First-principles data

According to HSE06, the (001) surface of AgPtTeO6 [C2/c] (ending in Ag over 3 O, from the bulk band edges) has an ionization potential (IP) of 6.16 eV.
According to r²SCAN, a dilute Au solute in CaPtAl [Pnma] (remark: it replaces Pt; with a chemical potential of -2.37 eV for the replaced atom) has an E_sol relative to the pure solute element of -1.49 eV.
According to r²SCAN, Y5Mg13Cu5 (001) [Cmcm, no. 63] (top layer Mg, then Mg and Mg) has an E_vac − EF of 3.30 eV.
At the r²SCAN+rVV10 level, V2P4S13 (001) [P-1, no. 2] (top layer S, then S) shows a surface energy γ of 0.26 J/m^2.
According to r²SCAN, HgBeSe2 (101) [I-42d, no. 122] (top layer half a layer of Se, then Hg, from the bulk band edges) has an electron affinity (EA) of 4.73 eV.
At the HSE06 level, Sb4Se3S3 (001) [Pmc21, no. 26] (top layer Se, then Sb, from the bulk band edges) shows an electron affinity (EA) of 4.00 eV.
According to r²SCAN+rVV10, the (10-11) surface of AlGeTe3 [P-31m] (ending in Te over Al, from the bulk band edges) has an ionization potential (IP) of 5.58 eV.
According to r²SCAN, ScIr3B2 (10-10) [P6/mmm, no. 191] (top layer ScIr, then B) has an E_vac − EF of 4.98 eV.
According to HSE06, substitutional La on the Sr site in SrZr(PO4)2 [P-1, no. 2] (remark: further charges may be stable) has a (0/+) charge transition level above the VBM of 5.41 eV and a (0/+) charge transition level below the CBM of 0.69 eV.
At the r²SCAN level, a self-localized hole in Cu8SiSe6 [Pmn21, no. 31] (remark: By its imaginary polar vibration the perfect crystal would distort at 0 K, and these numbers are for the undistorted form; no self-trapped carrier was found) shows a trapping energy E_trap of 0.00 eV.
According to r²SCAN+rVV10 with HSE06 band edges, substitutional P on the S site in CdS [P63mc, no. 186] (on the 2a site, fractional coordinates 0, 0, 0.19) has a (+/2+) charge transition level above the VBM of 0.26 eV, a (+/2+) charge transition level below the CBM of 1.93 eV, a (-/0) charge transition level above the VBM of 1.03 eV and a (-/0) charge transition level below the CBM of 1.16 eV.
According to r²SCAN with HSE06 band edges, a Sb-on-As antisite defect in SbO(AsO4) [P212121, no. 19] has a no-phonon line energy for electron trapping by the defect in charge state +1 of 2.95 eV, a relaxation energy E_rel (electron capture, initial charge +1) of 1.13 eV, a ⟨ħω⟩ (e⁻ capture, initial q = +1) of 56 meV, a lower-bound Huang-Rhys factor for capture of an electron by the defect with charge +1 of 20.3, a classical nonradiative multiphonon (NMP) barrier for electron capture in charge state +1 of 0.73 eV and an emission peak energy for radiative electron capture in charge state +1 of 1.82 eV.
At the r²SCAN with HSE06 band edges level, substitutional I on the Te site in CoGeTe [Pbca, no. 61] (in the growth environment that most promotes this defect) shows a defect formation energy at the valence band maximum (q = +1) of 1.20 eV and a defect formation energy at the valence band maximum (q = 0) of 1.98 eV.
At the DD-RSH-CAM level, substitutional Mg on the Nd site in Ruddlesden–Popper Nd2Ti2O5S2 (remark: further charges may be stable; 4f levels left out) shows a (-/0) charge transition level above the VBM of 0.30 eV and a (-/0) charge transition level below the CBM of 2.46 eV.
At the r²SCAN level, La3Pd2ZnIn3 (10-10) [P-62m, no. 189] (top layer La, then Pd) shows an outward displacement of the outermost La atoms relative to the slab centre of -0.22 Å.
At the r²SCAN level, Ca2ZrSi4O12 (100) [P21/m, no. 11] (top layer Ca, then 4 O, 4 Si, 2 O, O, O, 4 O and Ca2Zr2, from the bulk band edges) shows an ionization potential (IP) of 8.48 eV.
According to r²SCAN, HfFe2Si2 (100) [Pbcm, no. 57] (top layer Si, then Fe) has a directionally averaged tensile surface stress of 3.6 N/m.
At the r²SCAN level, ScRh4In3 (101) [I4/mmm, no. 139] (top layer half a layer of In, then Rh, In, Rh and Sc) shows a directionally averaged tensile surface stress of 2.3 N/m.
At the r²SCAN+rVV10 with HSE06 band edges level, a Se vacancy in Ag3NbSe2S2 [Cmm2, no. 35] (in the growth environment that most promotes this defect) shows a defect formation energy at the valence band maximum (q = +1) of 2.68 eV, a defect formation energy at the valence band maximum (q = 0) of 2.39 eV, a defect formation energy at the valence band maximum (q = -1) of 4.47 eV and a defect formation energy at the valence band maximum (q = -2) of 7.15 eV.
At the HSE06 level, substitutional Zn on the Si site in α-Si3N4 [P31c, no. 159] (6c lattice site at (0.09, 0.83, 0.29) in reduced coordinates) (remark: further charges may be stable) shows a no-phonon line energy for electron trapping by the defect in charge state -1 of 4.56 eV, a relaxation energy E_rel (electron capture, initial charge -1) of 0.89 eV, a ⟨ħω⟩ (e⁻ capture, initial q = -1) of 93 meV, a lower-bound Huang-Rhys factor for capture of an electron by the defect with charge -1 of 9.6, a classical nonradiative multiphonon (NMP) barrier for electron capture in charge state -1 of 3.77 eV and an emission peak energy for radiative electron capture in charge state -1 of 3.67 eV.
At the HSE06 level, In on Ga's site next to Si on As's site in zinc-blende GaAs [F-43m] shows a pairing energy ((In_Ga–Si_As)^- formed from In_Ga^0 + Si_As^-, energy cost of separating the pair) of -0.08 eV.
According to r²SCAN with HSE06 band edges, Y on Ca's site in CaPdP2O7 [Imma] (in the growth that favours it most) has a defect formation energy with EF halfway between the VBM and CBM of 1.20 eV.
According to r²SCAN, Ca2P2S6 (011) [P21/c, no. 14] (top layer CaS, then 4 S, from the bulk band edges) has an electron affinity (EA) of 2.58 eV.
According to r²SCAN, ZrFe6Ge4 (10-11) [R-3m, no. 166] (top layer half a layer of Zr, then Fe) has an E_vac − EF of 3.94 eV.